We ran DFT (r2SCAN) on RhCd (space group Pm-3m, no. 221) (element: Rh) and found that its average screening contribution to the Rh 3d5/2 shift is 0.15 eV.

When Th2RhSiP (space group P63/mmc, no. 194) (element: Rh) is calculated with DFT (r2SCAN), the average screening contribution to the Rh 3d5/2 shift is 0.38 eV.

When B2 RhAl (space group Pm-3m) (element: Rh) is calculated with DFT (r2SCAN), the average screening contribution to the Rh 3d5/2 shift is 0.38 eV.

We ran DFT (r2SCAN) on CsCl-type SmRh and found that its average screening contribution to the Rh 3d5/2 shift is 0.22 eV.

When KRh2P2 (space group I4/mmm) (element: Rh) is calculated with DFT (r2SCAN), the average screening contribution to the Rh 3d5/2 shift is 0.29 eV.